Calculated properties

- BaSnS2 (R-3m): DFT (PBEsol) (remark: doubtful) mean electronic relative permittivity 8.549, long-wavelength refractive index (mean over directions) 2.924
- ZnEu2O3 (C2/c): PBE+U volume 15.7 Å³ per atom